{"compound": "SrCdSn2P4", "space_group": "I-4, #82", "method": "PET-OMat-S (machine-learned potential)", "Voigt–Reuss–Hill shear modulus [GPa]": 10.53, "VRH Young's modulus [GPa]": 29.16, "stiffness matrix element C11 [GPa]": 69.88, "stiffness matrix element C12 [GPa]": 41.30, "stiffness matrix element C13 [GPa]": 39.90, "stiffness matrix element C33 [GPa]": 37.69}